Simulation summary

Q: What does r²SCAN give for an O atom (bonded to 3 In and 1 Zn; 2.97 Å from the defect) at an O vacancy (charge +2; the missing O was bonded to 2 In and 1 Ga; nearest metals Ga at 2.4 Å, In at 2.6 Å, Ga at 3.2 Å, In at 3.3 Å and Zn at 3.4 Å) in amorphous In-Ga-Zn-O (In:Ga:Zn = 3:1:2) (remark: such values missed their lab check; a learned potential made the glass)?
A: The quadrupole coupling C_Q of ¹⁷O is -2.86 MHz and the field-gradient asymmetry η is 0.25.

Task: estimate the LAK on r²SCAN geometries result for an O atom (bonded to 3 In; 3.25 Å from the defect) at an O vacancy (charge +2; the missing O was bonded to 1 In, 1 Ga and 2 Zn; nearest metals In at 2.3 Å, Zn at 2.4 Å, Zn at 2.5 Å, Ga at 3.1 Å and Zn at 3.2 Å) in amorphous In-Ga-Zn-O (In:Ga:Zn = 4:1:1) (remark: such values missed their lab check; a learned potential made the glass; includes a lasting rearrangement of the glass).
Answer: quadrupole coupling C_Q of ¹⁷O 5.32 MHz

Task: estimate the HSE06 on r²SCAN geometries result for an O atom (bonded to 1 Ga and 3 Zn; 3.78 Å from the defect) at interstitial H (charge -1; as a hydroxyl; nearest metals Zn at 2.2 Å, Ga at 2.3 Å, Zn at 2.5 Å, Zn at 2.6 Å and Zn at 2.7 Å) in a-GaZnO (Ga:Zn = 1:5) (remark: such values missed their lab check; a learned potential made the glass; metals trap two of the electrons, and in HSE06 such forms are almost never as stable as charge +1; includes a lasting rearrangement of the glass).
Answer: quadrupole coupling C_Q of ¹⁷O -2.24 MHz

Q: What does LAK on r²SCAN geometries give for an O atom (bonded to 1 In, 2 Ga and 1 Zn; 3.81 Å from the defect) at an O vacancy holding one H (charge +1; as H on metal; the missing O was bonded to 2 Ga and 2 Zn; nearest metals Zn at 1.6 Å, Zn at 2.2 Å, Ga at 2.3 Å, Ga at 2.6 Å and Ga at 3.5 Å) in amorphous InGaZnO₄ cooled from the melt at 3 K/ps (remark: such values missed their lab check; a learned potential made the glass)?
A: The quadrupole coupling C_Q of ¹⁷O is -3.04 MHz.

Task: estimate the LAK on r²SCAN geometries result for an O atom (bonded to 1 In, 1 Ga and 1 Zn; to 2 In, 1 Ga and 1 Zn without the defect; 2.63 Å from the defect) at an O vacancy holding one H (charge -1; as H on metal; the missing O was bonded to 2 In, 1 Ga and 1 Zn; nearest metals In at 2.1 Å, Zn at 2.1 Å, Ga at 2.1 Å, In at 2.2 Å and Zn at 3.3 Å) in amorphous In-Ga-Zn oxide (In:Ga:Zn = 2:1:3) (remark: such values missed their lab check; a learned potential made the glass; metals trap two of the electrons, and in HSE06 such forms are almost never as stable as charge +1; includes a lasting rearrangement of the glass; the sign means little, as η is near 1).
Answer: quadrupole coupling C_Q of ¹⁷O 2.67 MHz

Task: estimate the r²SCAN result for an O atom (bonded to 2 Ga and 1 Zn at 1.84 to 1.95 Å) in amorphous Ga-Zn oxide (Ga:Zn = 1:2) (defect-free, quenched sample 1) (remark: such values missed their lab check; a learned potential made the glass).
Answer: quadrupole coupling C_Q of ¹⁷O 4.85 MHz and field-gradient asymmetry η 0.23

Q: What does r²SCAN give for an O atom (bonded to 2 In and 1 Ga; 3.96 Å from the defect) at an O vacancy holding one H (charge -1; as H on metal; the missing O was bonded to 2 In and 1 Ga; nearest metals Ga at 1.6 Å, In at 1.9 Å, In at 2.3 Å, In at 3.2 Å and Zn at 3.3 Å) in amorphous In-Ga-Zn oxide (In:Ga:Zn = 1:2:1) (remark: such values missed their lab check; a learned potential made the glass; metals trap two of the electrons, and in HSE06 such forms are almost never as stable as charge +1)?
A: The quadrupole coupling C_Q of ¹⁷O is 5.59 MHz and the field-gradient asymmetry η is 0.60.

Q: What does LAK on r²SCAN geometries give for an O atom (bonded to 4 In; 3.23 Å from the defect) at interstitial H (charge -1; as H on metal; nearest metals In at 1.7 Å, In at 2.0 Å, In at 3.0 Å, In at 3.1 Å and In at 3.1 Å) in non-crystalline In₂O₃ (remark: such values missed their lab check; a learned potential made the glass; usually not the lowest form at this charge; includes a lasting rearrangement of the glass)?
A: The quadrupole coupling C_Q of ¹⁷O is 1.74 MHz.

Task: estimate the LAK on r²SCAN geometries result for an O atom (bonded to 3 In and 1 Zn; 2.81 Å from the defect) at interstitial H (charge +1; as a hydroxyl; nearest metals Zn at 2.5 Å, In at 2.7 Å, In at 2.8 Å, In at 3.2 Å and In at 3.2 Å) in amorphous In-Ga-Zn-O (In:Ga:Zn = 2:1:1) (remark: such values missed their lab check; a learned potential made the glass).
Answer: quadrupole coupling C_Q of ¹⁷O -3.89 MHz

Q: What does LAK on r²SCAN geometries give for an O atom (bonded to 2 In and 1 Ga at 1.92 to 2.10 Å) in amorphous In-Ga-Zn oxide (In:Ga:Zn = 2:2:1) (defect-free, quenched sample 3) (remark: such values missed their lab check; a learned potential made the glass)?
A: The quadrupole coupling C_Q of ¹⁷O is 4.16 MHz.

Task: estimate the LAK on r²SCAN geometries result for an O atom (bonded to 3 Ga; 3.75 Å from the defect) at interstitial H (charge +1; as a hydroxyl; nearest metals Ga at 2.3 Å, Ga at 2.4 Å, Zn at 2.4 Å, Ga at 2.7 Å and Ga at 2.8 Å) in amorphous Ga-Zn oxide (Ga:Zn = 5:1) (remark: such values missed their lab check; a learned potential made the glass).
Answer: quadrupole coupling C_Q of ¹⁷O 5.33 MHz

Q: What does r²SCAN give for an O atom (bonded to 3 In and 1 Ga; 3.05 Å from the defect) at an O vacancy holding one H (charge +1; as H on metal; the missing O was bonded to 3 In and 1 Ga; nearest metals In at 2.1 Å, Ga at 2.1 Å, In at 2.4 Å, In at 2.6 Å and In at 3.3 Å) in a-InGaO (In:Ga = 2:1) (remark: such values missed their lab check; a learned potential made the glass)?
A: The quadrupole coupling C_Q of ¹⁷O is 2.07 MHz and the field-gradient asymmetry η is 0.32.

Task: estimate the LAK on r²SCAN geometries result for an O atom (bonded to 3 In and 1 Zn; 3.79 Å from the defect) at interstitial H (charge -1; as a hydroxyl; nearest metals Ga at 2.4 Å, Zn at 2.5 Å, In at 3.1 Å, Ga at 3.4 Å and Zn at 3.7 Å) in amorphous In-Ga-Zn oxide (In:Ga:Zn = 1:3:2) (remark: such values missed their lab check; a learned potential made the glass; it may ionize in a larger cell; metals trap two of the electrons, and in HSE06 such forms are almost never as stable as charge +1).
Answer: quadrupole coupling C_Q of ¹⁷O 2.32 MHz

Task: estimate the r²SCAN with semicore states result for an O atom (bonded to 3 Ga at 1.86 to 1.95 Å) (the 2nd highest in coupling of 3 such) in non-crystalline Ga₂O₃ (defect-free, quenched sample 1) (remark: such values missed their lab check; a learned potential made the glass).
Answer: quadrupole coupling C_Q of ¹⁷O 5.84 MHz

Task: estimate the HSE06 on r²SCAN geometries result for an O atom (bonded to 1 In and 3 Zn at 1.87 to 2.27 Å) in a-InZnO (In:Zn = 1:1) (defect-free, quenched sample 3) (remark: such values missed their lab check; a learned potential made the glass).
Answer: quadrupole coupling C_Q of ¹⁷O 3.31 MHz

Q: What does LAK on r²SCAN geometries give for an O atom (bonded to 4 In; 3.68 Å from the defect) at an O vacancy holding one H (charge +1; as H on metal; the missing O was bonded to 4 In; nearest metals In at 2.2 Å, In at 2.2 Å, In at 2.3 Å, In at 2.3 Å and In at 3.4 Å) in amorphous In-Ga-Zn-O (In:Ga:Zn = 10:1:1) (remark: such values missed their lab check; a learned potential made the glass)?
A: The quadrupole coupling C_Q of ¹⁷O is 2.59 MHz.